First-principles data

When ordered Ga₀.₂₅Al₀.₇₅N in Pmc2₁, No. 26 (ordering with Pmc21 symmetry, 42% of pairs unlike) is calculated with PBE, the E_form is -1.17 eV/atom. When TiNbGe₂ in Cmmm, No. 65 (+2.4% [010]/[001] shear strain) is calculated with PBE, the D(E) averaged from about 0.2 eV below to about 0.2 eV above E_F is 0.526 states/eV per atom, the ΔE vs. the undeformed cell is 1.072 meV per atom and the tangential stress is 0.845 GPa. We ran PBEsol on InScO3 in P63/mmc and found that its computed band gap is 2.37 eV. We ran PET-OMat-S (machine-learned potential) on IrNi₃GeSi₃ in Pm, No. 6 and found that its arithmetic mean of the Voigt and Reuss shear moduli is 67.01 GPa, its aggregate Young's modulus Y (VRH) is 177.0 GPa, its Poisson's ratio (Voigt–Reuss–Hill average) is 0.321, its longitudinal wave velocity of the polycrystalline aggregate is 5.547 km s⁻¹, its polycrystalline shear wave velocity is 2.850 km s⁻¹ and its Debye temperature from elastic wave velocities is 401.9 K. When a 2D slab of TiCl₃ (titanium trichloride) is calculated with PBE (remark: doubtful), the a is 6.078 Å. We ran PBEsol on monoclinic hafnium oxide in P2₁/c, No. 14 (+3% biaxial strain parallel to (001), zero out-of-plane strain) and found that its avg. NN distance r_NN is 2.111 Å, its minimum distance from Hf to its nearest neighbors is 2.081 Å and its largest Hf–ligand distance in the first coordination shell is 2.323 Å. When Fe₃GaBi in R3̄m, No. 166 is calculated with PET-OMat-S (machine-learned potential), the bulk modulus B is 87 GPa. When ordered Ta₀.₅Nb₀.₅O₂ in Pmmm, No. 47 is calculated with rVV10, the D(E) averaged from about 0.4 eV below to about 0.4 eV above E_F is 0.422 states/eV per atom.